compound & symmetry & case & theory & remark & result \\
\hline
DySBr & Pmmn, #59 & - & HSE06+D3(BJ) & - & theoretical energy band gap 3.35 eV \\
CsK2CdF5 & Immm, #71 & - & DFT (LDA) & doubtful: it includes the strain energy of another functional's geometry & E_f -2.70 eV/atom \\
K2NaCoN6O12 & Fm-3, #202 & neutral hydrogen interstitial defect (H_i), 44-atom host supercell & DFT-HSE06 & - & maximum change in position of a host atom 0.335 Å \\
TiSn2TaSe8 & C2/m, #12 & neutral vacancy on the selenium sublattice (V_Se) (site 1 of 4), 24-atom host supercell & optB88-vdW & - & density of states within about 0.4 eV of the Fermi energy 0.397 states/eV per atom \\
Tl2Pb2Se3 & P-1, #2 & - & HSE12 & - & theoretical largest Eg near the Fermi energy 0.723 eV; theoretical E_LUMO − E_HOMO 0.723 eV \\
Al3GaGe4Se4 & Pm, #6 & - & r2SCAN+D3(BJ) & - & atomic volume 24.1 Å³ per atom \\
Y3MnAl3Ge2 & P-62m & neutral Al vacancy, 27-atom cell, from the pure elements & DFT-r2SCAN & not the ground state & defect formation enthalpy ΔHf 1.71 eV \\
Cd3Zn4O7 & Cm & neutral Cd vacancy (site 1 of 3), 28-atom cell & r2SCAN+D3(BJ)-ATM & - & net spin magnetisation per cell 1.982 μ_B; highest spin moment of any atom 0.435 μ_B \\